DFT results

revTPSS gives FeBiTe (P2₁/c, monoclinic) (remark: doubtful: the gap is so narrow that the bands may be inverted) an effective mass of electrons of 0.86 m_0. optB86b-vdW gives CsCuF6 (R-3) (remark: doubtful) an effective mass of electrons of 3.63 m_0. BEEF-vdW predicts that HfPt₂Se₅Te (Cm, monoclinic) (remark: doubtful) has an effective mass of electrons of 0.58 m_0. r2SCAN predicts that CdZn₄Se₃Te₂ (Cm, monoclinic) (biaxial ε∥ = -0.8%, (001) plane) has an effective mass of electrons of 0.11 m_0.